Q: What does r2SCAN+rVV10 give for TlErP2Se6 (P21)?
A: The DOS effective mass m_d* of the conduction band is 1.6 m_0, the CB effective density of states at 300 K is 5e+19 cm^-3, the energy difference between the first and second conduction bands is 0.32 eV, the effective mass (holes) is 1.0 m_0, the m*_DOS,h is 1.1 m_0 and the 300 K effective density of valence-band states N_V is 2.9e+19 cm^-3.

Task: estimate the r2SCAN+rVV10 result for C8H9BrF3NO (P1, no. 1).
Answer: DOS effective mass m_d* of the conduction band 4.3 m_0, CB effective density of states at 300 K 2.3e+20 cm^-3, energy difference between the first and second conduction bands 0.05 eV, effective mass (holes) 13 m_0, m*_DOS,h 11 m_0 and 300 K effective density of valence-band states N_V 9.6e+20 cm^-3

Q: What does r2SCAN give for La2MgS4 (I-42d)?
A: The DOS effective mass m_d* of the conduction band is 1.5 m_0, the CB effective density of states at 300 K is 4.6e+19 cm^-3, the energy difference between the first and second conduction bands is 0.10 eV, the effective mass (holes) is 1.0 m_0, the m*_DOS,h is 3.1 m_0 and the 300 K effective density of valence-band states N_V is 1.4e+20 cm^-3.

Q: What does r2SCAN give for Y2CdF8 (C2/m)?
A: The DOS effective mass m_d* of the conduction band is 0.81 m_0, the CB effective density of states at 300 K is 1.8e+19 cm^-3, the energy difference between the first and second conduction bands is 2.50 eV, the effective mass (holes) is 10 m_0, the m*_DOS,h is 12 m_0 and the 300 K effective density of valence-band states N_V is 1e+21 cm^-3.

Task: estimate the r2SCAN+U result for Li3Mo(PO4)2 (C2/m).
Answer: DOS effective mass m_d* of the conduction band 6.4 m_0, CB effective density of states at 300 K 4e+20 cm^-3, splitting between the lowest CB and the next like-spin CB 0.03 eV, effective mass (holes) 12 m_0, m*_DOS,h 9.3 m_0 and 300 K effective density of valence-band states N_V 7.2e+20 cm^-3

Task: estimate the r2SCAN result for CClN2Sm (P21/m, no. 11).
Answer: DOS effective mass m_d* of the conduction band 1.5 m_0, CB effective density of states at 300 K 4.6e+19 cm^-3, energy difference between the first and second conduction bands 0.69 eV, effective mass (holes) 3.0 m_0, m*_DOS,h 6.0 m_0 and 300 K effective density of valence-band states N_V 3.7e+20 cm^-3

Q: What does r2SCAN+rVV10 give for CaCeAg2Br8 (calcium cerium silver bromide) (P2/m, no. 10)?
A: The DOS effective mass m_d* of the conduction band is 32 m_0, the CB effective density of states at 300 K is 4.5e+21 cm^-3, the energy difference between the first and second conduction bands is 0.07 eV, the effective mass (holes) is 2.2 m_0, the m*_DOS,h is 5.1 m_0 and the 300 K effective density of valence-band states N_V is 2.9e+20 cm^-3.

Task: estimate the r2SCAN result for AcH3F6 (R3m).
Answer: DOS effective mass m_d* of the conduction band 0.61 m_0, CB effective density of states at 300 K 1.2e+19 cm^-3, energy difference between the first and second conduction bands 1.86 eV, effective mass (holes) 5.9 m_0, m*_DOS,h 5.5 m_0 and 300 K effective density of valence-band states N_V 3.2e+20 cm^-3

Q: What does r2SCAN+rVV10 give for Tl2SnCl2F2 (I4/mmm)?
A: The DOS effective mass m_d* of the conduction band is 3.0 m_0, the CB effective density of states at 300 K is 1.3e+20 cm^-3, the energy difference between the first and second conduction bands is 0.25 eV, the effective mass (holes) is 0.46 m_0, the m*_DOS,h is 1.3 m_0 and the 300 K effective density of valence-band states N_V is 3.8e+19 cm^-3.

Q: What does r2SCAN+rVV10 give for C15H17N5O2 (P-1, no. 2)?
A: The DOS effective mass m_d* of the conduction band is 10 m_0, the CB effective density of states at 300 K is 8e+20 cm^-3, the energy difference between the first and second conduction bands is 0.15 eV, the effective mass (holes) is 8.9 m_0, the m*_DOS,h is 7.7 m_0 and the 300 K effective density of valence-band states N_V is 5.4e+20 cm^-3.

Task: estimate the r2SCAN result for Y2(SeO3)3 (yttrium(III) selenite) (P-1, no. 2).
Answer: DOS effective mass m_d* of the conduction band 2.4 m_0, CB effective density of states at 300 K 9.3e+19 cm^-3, energy difference between the first and second conduction bands 0.18 eV, effective mass (holes) 4.0 m_0, m*_DOS,h 5.3 m_0 and 300 K effective density of valence-band states N_V 3.1e+20 cm^-3

Q: What does r2SCAN give for Rb3U2NpO9 (rubidium uranium neptunium oxide) (P-3m1, no. 164)?
A: The DOS effective mass m_d* of the conduction band is 9.3 m_0, the CB effective density of states at 300 K is 7.1e+20 cm^-3, the splitting between the lowest CB and the next like-spin CB is 0.09 eV, the m*_DOS,h is 30 m_0, the 300 K effective density of valence-band states N_V is 4.2e+21 cm^-3 and the energy offset ΔE to the next same-spin valence band is 0.00 eV.